Formula  System  Method  Remark  Insertion energy of the intact molecule from the gas phase to a site beside the bond in the empty glass [eV]
glassy HfAl2O5  reaction Al-O + H2 → Al-H + H-O of one molecule with one Al-O bond, local environment of one typical 1.79 Å bond: 4 O around the attacked Al, 2 Al and 2 Hf around the departing O, with angles of 107°, 109° and 110° to the bond at the latter  rev-vdW-DF2 on r²SCAN+rVV10 geometries  not checked against measurements; a learned potential made the glass; other bonds change too; the search is unsure in glasses with a metal  1.67
organosilicate glass (SiCOH) with one methyl group to three Si (modelled as Si30C10O55H30)  reaction Si-CH3 + CH3OH → Si-OCH3 + CH4 of one molecule with one Si-CH3 bond, at one 1.83 Å bond picked for a low transition state, with the attacked Si bonded to 3 O and 1 C, and the leaving C to 3 H and 1 Si at angles of 108°, 112° and 113° to the bond  r²SCAN on r²SCAN+rVV10 geometries  not checked against measurements; the glass is a bond-switching model  -0.22
amorphous hydrogenated silicon-rich nitride (SiN:H) with 13 atomic percent hydrogen (simulation cell Si52N56H16)  reaction Si-H + NH3 → Si-NH2 + H2 of one molecule with one Si-H bond, at one 1.49 Å bond picked for a low product, with the attacked Si bonded to 1 H, 2 N and 1 Si, and the leaving H to 1 Si  PBE0-D3(BJ) on r²SCAN+rVV10 geometries  not checked against measurements; the glass is a bond-switching model  -0.51
amorphous GeSe  reaction Ge-Ge + H2 → Ge-H + H-Ge of one molecule with one Ge-Ge bond, at one 2.72 Å bond picked as typical, with the attacked Ge bonded to 2 Se and 1 Ge, and the leaving Ge to 2 Se and 2 Ge at angles of 114°, 115° and 127° to the bond  r²SCAN on r²SCAN+rVV10 geometries  not checked against measurements; a learned potential made the glass  0.11